Calculated properties

LuV$_{x}$Fe$_{1-x}$O$_{3}$ (x = 0.25) in Pnma, random solid solution; r²SCAN+U; ΔH$_{f}$: -2.94 eV atom⁻¹
2H-chromium diselenide; r²SCAN+rVV10; ΔH$_{f}$: -0.55 eV atom⁻¹
LaCuSnS$_{3}$ in Cmcm; r²SCAN; ΔH$_{f}$: -1.19 eV atom⁻¹
Se0.875Fe0.125O2 in P42/mbc, random alloy; r²SCAN+rVV10 (remark: The cell didn't keep the structure that is given, since its atoms moved up to 1.5 Å from their sites and it was strained by 6%, so its values are those of a distorted form); ΔH$_{f}$: -0.79 eV atom⁻¹
Hg(PF$_{6}$)I in P1; r²SCAN+rVV10; ΔH$_{f}$: -2.26 eV atom⁻¹
Y$_{1.25}$Sc$_{3.75}$Ge$_{3}$ in P6$_{3}$/mcm, random solid solution; r²SCAN; ΔH$_{f}$: -0.89 eV atom⁻¹
Hf$_{x}$Ta$_{1-x}$C (x = 0.733) in Fm$\bar{3}$m, random solid solution; r²SCAN; ΔH$_{f}$: -1.01 eV atom⁻¹
Cu(Ti$_{x}$Co$_{1-x}$)$_{2}$S$_{4}$ (x = 0.75) in Fd$\bar{3}$m, random solid solution; r²SCAN; ΔH$_{f}$: -1.13 eV atom⁻¹
Zr$_{2}$NbSe$_{6}$ in C2/m; r²SCAN+rVV10; ΔH$_{f}$: -1.32 eV atom⁻¹
Ni$_{0.75}$Nb$_{2.25}$P in I$\bar{4}$, random solid solution; r²SCAN; ΔH$_{f}$: -0.59 eV atom⁻¹
Ni2GeO4 in Fd-3m; r²SCAN+U; ΔH$_{f}$: -1.59 eV atom⁻¹
(Gd$_{x}$Y$_{1-x}$)$_{2}$WO$_{6}$ (x = 0.375) in P2$_{1}$2$_{1}$2$_{1}$, random solid solution; r²SCAN; ΔH$_{f}$: -3.28 eV atom⁻¹
HfO2 in P42/nmc; r²SCAN; ΔH$_{f}$: -3.75 eV atom⁻¹; vs experiment: HfO2 (phase not stated): formation enthalpy -271 kcal/mol, or -3.92 eV/atom (298 K)
NbN$_{1-x}$S$_{x}$ (x = 0.267) in P$\bar{6}$m2, random solid solution; r²SCAN; ΔH$_{f}$: -1.09 eV atom⁻¹
Ga$_{x}$In$_{1-x}$TaO$_{4}$ (x = 0.5) in P2/c, random solid solution; r²SCAN; ΔH$_{f}$: -2.65 eV atom⁻¹
Zr$_{3.75}$Y$_{1.25}$Si$_{3}$ in P6$_{3}$/mcm, random solid solution; r²SCAN; ΔH$_{f}$: -0.79 eV atom⁻¹
LaV$_{x}$Fe$_{1-x}$O$_{3}$ (x = 0.25) in Pnma, random solid solution; r²SCAN+U; ΔH$_{f}$: -2.95 eV atom⁻¹
Cu(OH)Cl in P2$_{1}$/c; r²SCAN+rVV10; ΔH$_{f}$: -0.92 eV atom⁻¹
LaV$_{x}$Fe$_{1-x}$O$_{3}$ (x = 0.5) in P2$_{1}$/c, random solid solution; r²SCAN+U; ΔH$_{f}$: -3.05 eV atom⁻¹
MgNi2O4 in I41/amd; r²SCAN; ΔH$_{f}$: -1.61 eV atom⁻¹
LaPd$_{x}$Ni$_{1-x}$Ge$_{2}$ (x = 0.5) in Cmcm, random solid solution; r²SCAN; ΔH$_{f}$: -0.85 eV atom⁻¹
Ni$_{x}$Cu$_{1-x}$WO$_{4}$ (x = 0.75) in P2/c, random solid solution; r²SCAN+U; ΔH$_{f}$: -1.88 eV atom⁻¹
YTi0.75Fe0.25O3 in Pnma, random alloy; r²SCAN+U; ΔH$_{f}$: -3.45 eV atom⁻¹
AgIn$_{x}$Bi$_{1-x}$Se$_{2}$ (x = 0.25) in R$\bar{3}$m, random solid solution; r²SCAN; ΔH$_{f}$: -0.36 eV atom⁻¹